- Ti6CoPt (I4/mmm), biaxially strained by +2% in the (001) plane: MACE-MPA-0 (machine-learned potential) E(ε) − E(0) 4.982 meV atom⁻¹, mean in-plane stress σ∥ (positive = tensile) 2.633 GPa
- Ta5Rh (Cmmm), +3% strain along the [100] axis, no transverse cell relaxation: r2SCAN+D3(BJ)-ATM E(ε) − E(0) 13.89 meV atom⁻¹, uniaxial stress (tension positive) 8.496 GPa
- ordered In0.875Ga0.125P0.25As0.75 (Pmm2), biaxially strained by -1% in the (001) plane: GAM E(ε) − E(0) 1.464 meV atom⁻¹, mean in-plane stress σ∥ (positive = tensile) -0.781 GPa
- PbGe3Si14C2 (Pm), biaxially strained by -1% in the (100) plane: DFT (PBEsol) E(ε) − E(0) 2.193 meV atom⁻¹, mean in-plane stress σ∥ (positive = tensile) -1.592 GPa
- Ti2Pd3NiGe3 (Amm2), biaxially strained by +3% in the (001) plane: SevenNet-l3i5 (machine-learned potential) E(ε) − E(0) 15.68 meV atom⁻¹, mean in-plane stress σ∥ (positive = tensile) 5.247 GPa
- ordered Zn0.2Cd0.8S0.8Se0.2 (P1), -1.5% strain along the [010] axis, no transverse cell relaxation: DFT (PBEsol) E(ε) − E(0) 1.951 meV atom⁻¹, uniaxial stress (tension positive) -1.429 GPa
- SrRuFeO6 (P-31c), biaxially strained by -3% in the (0001) plane: DFT (PBEsol) (remark: doubtful: two programs disagree under PBEsol) E(ε) − E(0) 19.00 meV atom⁻¹
- Cd4OS3 (Pmn2_1), +3% strain along the [100] axis, no transverse cell relaxation: SevenNet-l3i5 (machine-learned potential) E(ε) − E(0) 5.463 meV atom⁻¹, uniaxial stress (tension positive) 2.447 GPa
- ordered Hf0.5Ti0.5S1.5Se0.5 (Pm), +1.5% biaxial strain parallel to (100), zero out-of-plane strain: rev-vdW-DF2 E(ε) − E(0) 4.149 meV atom⁻¹, mean in-plane stress σ∥ (positive = tensile) 2.278 GPa
- Pb4HgTe5 (I4/mmm), biaxially strained by +1% in the (001) plane: DFT (r2SCAN) E(ε) − E(0) 2.014 meV atom⁻¹, mean in-plane stress σ∥ (positive = tensile) 0.965 GPa
- Hf7AlC2N2 (Pmm2), biaxially strained by +1.5% in the (001) plane: PET-OMAD-S (machine-learned potential) E(ε) − E(0) 8.270 meV atom⁻¹, mean in-plane stress σ∥ (positive = tensile) 5.681 GPa
- Ba2TiSnO6 (P4/mmm), uniaxial strain ∥ [001]: +0.75%: PET-OMat-S (machine-learned potential) E(ε) − E(0) 0.484 meV atom⁻¹, uniaxial stress (tension positive) 1.496 GPa
- MgSnP2O8 (C2/m), biaxially strained by -1% in the (010) plane: DFT (PBEsol) E(ε) − E(0) 1.295 meV atom⁻¹, mean in-plane stress σ∥ (positive = tensile) -1.425 GPa
- orthorhombic SrCuO2, uniaxial strain ∥ [010]: -1%: MACE-MPA-0 (machine-learned potential) E(ε) − E(0) 0.530 meV atom⁻¹, uniaxial stress (tension positive) -1.222 GPa
- Li2ZnTi3O8 (P2_13), biaxially strained by +1.6% in the (001) plane: DFT (PBEsol) E(ε) − E(0) 2.773 meV atom⁻¹, mean in-plane stress σ∥ (positive = tensile) 2.654 GPa
- CsRbH2 (P4/mmm), +2.4% biaxial strain in the (110) plane: PBEsol+D3(BJ) E(ε) − E(0) 3.112 meV atom⁻¹, mean in-plane stress σ∥ (positive = tensile) 0.863 GPa
- CaLaPt2Ni6B2 (P6/mmm), +2% biaxial strain parallel to (0001), zero out-of-plane strain: PET-OMat-S (machine-learned potential) E(ε) − E(0) 10.85 meV atom⁻¹, mean in-plane stress σ∥ (positive = tensile) 6.008 GPa
- ordered GaP0.4As0.2Sb0.4 (I-4m2), biaxially strained by -2% in the (001) plane: PET-MAD-S 1.6 (machine-learned potential) E(ε) − E(0) 6.410 meV atom⁻¹, mean in-plane stress σ∥ (positive = tensile) -2.177 GPa
- ordered Cd0.6Hg0.4Se0.4Te0.6 (Cm), +1.6% biaxial strain parallel to (001), zero out-of-plane strain: MACE-MPA-0 (machine-learned potential) E(ε) − E(0) 4.578 meV atom⁻¹, mean in-plane stress σ∥ (positive = tensile) 1.291 GPa
- MAX-phase Zr2InN, biaxially strained by -0.8% in the (0001) plane: SevenNet-0 (machine-learned potential) E(ε) − E(0) 0.730 meV atom⁻¹, mean in-plane stress σ∥ (positive = tensile) -0.829 GPa
- Ag9Cu (C2/m), +2% uniaxial strain along [001], other dimensions held: EAM (force field) E(ε) − E(0) 3.027 meV atom⁻¹, uniaxial stress (tension positive) 2.818 GPa
- NbCoNiAl (F-43m), -1.5% biaxial strain in the (001) plane: SevenNet-l3i5 (machine-learned potential) E(ε) − E(0) -0.432 meV atom⁻¹, mean in-plane stress σ∥ (positive = tensile) 0.396 GPa
- wurtzite cadmium monosulfide (P6_3mc), under +1.5% shear between [0001] and [11-20]: SevenNet-0 (machine-learned potential) E(ε) − E(0) 0.213 meV atom⁻¹, τ_shear 0.174 GPa
- HfZrTiRuN4 (P2/m), biaxially strained by +1.5% in the (001) plane: PET-OMAD-S (machine-learned potential) E(ε) − E(0) 5.816 meV atom⁻¹, mean in-plane stress σ∥ (positive = tensile) 5.810 GPa
- Ba3Ti2O7 (Imm2), biaxially strained by -3% in the (010) plane: DFT (PBEsol) E(ε) − E(0) 22.14 meV atom⁻¹, mean in-plane stress σ∥ (positive = tensile) -9.193 GPa
- Hf3SiC (Cmcm), biaxially strained by -0.8% in the (001) plane: PET-OMAD-S (machine-learned potential) E(ε) − E(0) 1.834 meV atom⁻¹, mean in-plane stress σ∥ (positive = tensile) -2.282 GPa
- C15 NbCo2 (Fd-3m), -2.4% uniaxial strain along [111]: PET-MAD-S 1.6 (machine-learned potential) E(ε) − E(0) 7.257 meV atom⁻¹, uniaxial stress (tension positive) -8.145 GPa
- AlSCl (R3m), +1.6% strain along the [11-20] axis, no transverse cell relaxation: PET-OMAD-S+D3(BJ) (machine-learned potential) E(ε) − E(0) 1.559 meV atom⁻¹, uniaxial stress (tension positive) 1.414 GPa
- D019 Fe3Ga (P63/mmc), -1% uniaxial strain along [0001]: DFT (PBEsol) E(ε) − E(0) 1.106 meV atom⁻¹, uniaxial stress (tension positive) -2.629 GPa
- ordered Zn4Al0.5Ga0.5 (C2/m), biaxially strained by -1% in the (001) plane: DFT (PBEsol) (remark: doubtful) E(ε) − E(0) 1.488 meV atom⁻¹
- SrLaCu2Ge12 (I4/mmm), biaxially strained by +0.5% in the (100) plane: PET-OMat-S (machine-learned potential) E(ε) − E(0) 0.089 meV atom⁻¹, mean in-plane stress σ∥ (positive = tensile) 0.155 GPa
- tantalum monophosphide (I4_1md), uniaxial strain ∥ [001]: -2%: PET-OMAD-S+D3(BJ) (machine-learned potential) E(ε) − E(0) 4.078 meV atom⁻¹, uniaxial stress (tension positive) -4.408 GPa